DFT results

Al4O7Sr (space group C2/c, #15), vanadium-for-Sr substitution, 1 in 4 | HSE06 | lattice constant a: 12.91 Å | cell length b: 8.966 Å | length of lattice vector c: 5.494 Å | avg. dopant–NN distance (7 neighbors): 2.568 Å | ΔV/V (per-atom volumes): -2.769 %
CdO8Zn7 (space group Amm2, #38) | r2SCAN | lattice constant a: 6.597 Å | cell length b: 7.791 Å | length of lattice vector c: 7.989 Å
CuInSiTe4 (space group I-4, #82), S_Te, 1 in 20 | HSE06 | lattice constant a: 6.248 Å | length of lattice vector c: 11.24 Å | avg. dopant–NN distance (3 neighbors): 2.356 Å | ΔV/V (per-atom volumes): -1.581 %
Fe2NiW (space group I-4m2, #119), Re_W, 1 in 8 | PBEsol | lattice constant a: 3.608 Å | length of lattice vector c: 7.117 Å | avg. dopant–NN distance (12 neighbors): 2.523 Å | ΔV/V (per-atom volumes): -0.314 %
Mo2ReS8W (space group Cm, #8) | r2SCAN+D3(BJ) | lattice constant a: 12.33 Å | cell length b: 3.210 Å | length of lattice vector c: 10.96 Å | ρ: 6.332 g cm⁻³ | average nearest-neighbour interatomic distance: 2.393 Å | lattice parameter β (conventional cell): 98.31 degrees
Pb3O4 (space group P42/mbc), Sb substituting for Pb (6-fold site), 1 in 12 | r2SCAN | lattice constant a: 8.887 Å | length of lattice vector c: 6.651 Å | avg. dopant–NN distance (6 neighbors): 2.009 Å | ΔV/V (per-atom volumes): -0.074 %
Al2Ir2MgNiZr3 (space group Amm2, #38) | r2SCAN (remark: doubtful: the k-mesh, or the interpolation on it, may be too coarse) | lattice constant a: 3.525 Å | cell length b: 12.30 Å | length of lattice vector c: 7.160 Å
Si3Sn (space group P-4m2, #115), As_Sn (site 2 of 2), 1 in 6 | r2SCAN | lattice constant a: 4.008 Å | length of lattice vector c: 17.13 Å | avg. dopant–NN distance (4 neighbors): 2.459 Å | ΔV/V (per-atom volumes): -2.181 %
CuHfInSe4 (space group Imma, #74), Cd_Cu, 1 in 4 | r2SCAN | lattice constant a: 7.680 Å | cell length b: 7.862 Å | length of lattice vector c: 11.31 Å | avg. dopant–NN distance (4 neighbors): 2.617 Å | ΔV/V (per-atom volumes): 2.620 %
FeNiZn2 (space group P4mm) | r2SCAN | lattice constant a: 2.632 Å | length of lattice vector c: 7.141 Å
HfZrCS (space group R3m) | r2SCAN | lattice constant a: 3.388 Å | length of lattice vector c: 18.33 Å
YBiO3 (space group C2/c), Sn substituting for Bi, 1 in 8 | r2SCAN | lattice constant a: 10.40 Å | cell length b: 6.201 Å | length of lattice vector c: 10.63 Å | avg. dopant–NN distance (3 neighbors): 2.064 Å | ΔV/V (per-atom volumes): -0.969 %
AlAu3Y2Zn4 (space group C222, #21), Hg_Au (8-fold site), 1 in 9 | r2SCAN | lattice constant a: 5.673 Å | cell length b: 5.697 Å | length of lattice vector c: 11.76 Å | avg. dopant–NN distance (8 neighbors): 2.761 Å | ΔV/V (per-atom volumes): 0.892 %
FeGe2 (space group I4/mcm), Li substituting for Ge, 1 in 16 | r2SCAN | lattice constant a: 5.946 Å | length of lattice vector c: 4.884 Å | avg. dopant–NN distance (15 neighbors): 2.887 Å | ΔV/V (per-atom volumes): 0.167 %
C2PSV4 (space group P-6m2, #187), N_C, 1 in 8 | r2SCAN | lattice constant a: 3.092 Å | length of lattice vector c: 10.73 Å | avg. dopant–NN distance (6 neighbors): 2.058 Å | ΔV/V (per-atom volumes): -0.090 %
GeTi3 (space group I4/mmm, #139), Sn_Ge, 1 in 9 | r2SCAN | lattice constant a: 3.892 Å | length of lattice vector c: 8.591 Å | avg. dopant–NN distance (12 neighbors): 2.906 Å | ΔV/V (per-atom volumes): 1.313 %
ZrWMo2S8 (space group P3m1), Bi substituting for Zr, 1 in 4 | r2SCAN+rVV10 | lattice constant a: 3.265 Å | length of lattice vector c: 24.90 Å | avg. dopant–NN distance (6 neighbors): 2.682 Å | ΔV/V (per-atom volumes): 0.408 %
AsLaPt (space group P6_3/mmc, #194), Ge_As, 1 in 12 | r2SCAN | lattice constant a: 4.376 Å | length of lattice vector c: 16.33 Å | avg. dopant–NN distance (3 neighbors): 2.503 Å | ΔV/V (per-atom volumes): 0.128 %
Pb3SeSn3Te5 (space group P2/m, #10) | r2SCAN | lattice constant a: 7.840 Å | cell length b: 4.520 Å | length of lattice vector c: 11.08 Å
AuCl2IRb4 (space group P2/m, #10) | r2SCAN | lattice constant a: 8.410 Å | cell length b: 4.857 Å | length of lattice vector c: 8.525 Å
Pt5Se9Te (space group P1, #1), Fe_Pt (site 5 of 5), 1 in 10 | r2SCAN+rVV10 | lattice constant a: 3.749 Å | cell length b: 6.408 Å | length of lattice vector c: 13.99 Å | avg. dopant–NN distance (6 neighbors): 2.482 Å | ΔV/V (per-atom volumes): -1.404 %
SiTa2 (space group I4/mcm, #140), Ni_Ta, 1 in 16 | r2SCAN | lattice constant a: 6.140 Å | length of lattice vector c: 5.023 Å | avg. dopant–NN distance (15 neighbors): 2.987 Å | ΔV/V (per-atom volumes): -1.421 %
Pb2S2SeSn (space group P1, #1), P_Se (next to 3 Pb and 3 Sn), 1 in 6 | r2SCAN | lattice constant a: 5.975 Å | cell length b: 7.333 Å | length of lattice vector c: 8.563 Å | avg. dopant–NN distance (6 neighbors): 2.909 Å | ΔV/V (per-atom volumes): -1.202 %
In4SSe2Te3 (space group Cm, #8), Mg_In (next to 5 Te), 1 in 12 | rVV10 | lattice constant a: 7.312 Å | cell length b: 4.090 Å | length of lattice vector c: 19.95 Å | avg. dopant–NN distance (5 neighbors): 2.895 Å | ΔV/V (per-atom volumes): -1.242 %
LaMgPt (space group P4/nmm, #129), Au_Pt, 1 in 8 | r2SCAN | lattice constant a: 4.272 Å | length of lattice vector c: 7.827 Å | avg. dopant–NN distance (9 neighbors): 3.062 Å | ΔV/V (per-atom volumes): 0.932 %
Al2GaHf3PdRh2 (space group Cm, #8), Mn_Rh, 1 in 6 | r2SCAN | lattice constant a: 7.303 Å | cell length b: 12.54 Å | length of lattice vector c: 3.282 Å | avg. dopant–NN distance (9 neighbors): 2.678 Å | ΔV/V (per-atom volumes): -1.072 %
SrMg2Sn2 (space group P4/nmm) | r2SCAN | lattice constant a: 4.790 Å | length of lattice vector c: 12.16 Å
Al4LaY5 (space group P4/mmm, #123) | r2SCAN | lattice constant a: 3.586 Å | length of lattice vector c: 20.16 Å
Al2O9SnSr3 (space group P-3m1, #164) | r2SCAN | lattice constant a: 5.497 Å | length of lattice vector c: 6.750 Å | ρ: 5.447 g cm⁻³ | average nearest-neighbour interatomic distance: 2.070 Å | mean bond length at the Sr site for 12-fold coordination: 2.752 Å
alpha-NbPd3, Re_Pd (site 1 of 2), 1 in 27 | r2SCAN | lattice constant a: 3.898 Å | length of lattice vector c: 8.053 Å | avg. dopant–NN distance (12 neighbors): 2.766 Å | ΔV/V (per-atom volumes): 0.186 %
Hf2ZrIrN (space group Cmcm), Pb substituting for Ir, 1 in 6 | r2SCAN | lattice constant a: 3.307 Å | cell length b: 11.47 Å | length of lattice vector c: 8.866 Å | avg. dopant–NN distance (6 neighbors): 2.908 Å | ΔV/V (per-atom volumes): 1.748 %
NiPd3Se6 (space group R3, #146) | r2SCAN | lattice constant a: 6.400 Å | length of lattice vector c: 16.59 Å